Simulation summary

Pb5C3Ge2 in R3m, 2 GPa / DFT-r2SCAN / density of states within about 0.2 eV of the Fermi level: 0.277 states/eV per atom
GeSiC2 in R3m / DFT-r2SCAN (remark: doubtful: it includes the strain energy of another functional's geometry) / formation energy: 0.0 eV per atom